Computed values

Q: What does r2SCAN with semicore states give for an O atom (bonded to 1 In and 2 Ga at 1.88 to 2.24 Å) in a-InGaZnO₄ at a low density of 5.53 g/cm³ (melt-quench model no. 8, without defects) (remark: such values missed their lab check; a learned potential made the glass)?
A: The ¹⁷O QCC (C_Q) is 3.19 MHz.

Q: What does r²SCAN give for an O atom (bonded to 2 In and 1 Ga; 2.28 Å from the defect) at an O vacancy (charge +2; the missing O was bonded to 2 In, 1 Ga and 1 Zn; nearest metals Ga at 2.3 Å, In at 2.3 Å, In at 2.5 Å, Zn at 2.7 Å and In at 3.6 Å) in amorphous In-Ga-Zn-O (In:Ga:Zn = 4:1:1) (remark: such values missed their lab check; a learned potential made the glass; includes a lasting rearrangement of the glass)?
A: The ¹⁷O QCC (C_Q) is 6.50 MHz and the EFG asymmetry parameter η is 0.29.

Q: What does LAK on r2SCAN geometries give for an O atom (bonded to 3 Ga; 3.02 Å from the defect) at interstitial H (charge -1; as H on metal; nearest metals Zn at 1.7 Å, Ga at 1.7 Å, Zn at 3.1 Å, Ga at 3.2 Å and Zn at 3.2 Å) in amorphous Ga-Zn-O with Ga:Zn = 5:1 (remark: such values missed their lab check; a learned potential made the glass; usually not the lowest form at this charge; includes a lasting rearrangement of the glass)?
A: The ¹⁷O QCC (C_Q) is 6.01 MHz.

Q: What does r²SCAN give for an O atom (bonded to 2 In and 1 Ga; 3.10 Å from the defect) at an O vacancy (charge 0; the missing O was bonded to 2 In and 1 Ga; nearest metals Ga at 1.5 Å, In at 1.8 Å, In at 2.5 Å, Ga at 3.4 Å and Zn at 3.5 Å) in amorphous In-Ga-Zn-O (In:Ga:Zn = 3:1:2) (remark: such values missed their lab check; a learned potential made the glass)?
A: The ¹⁷O QCC (C_Q) is 5.03 MHz and the EFG asymmetry parameter η is 0.43.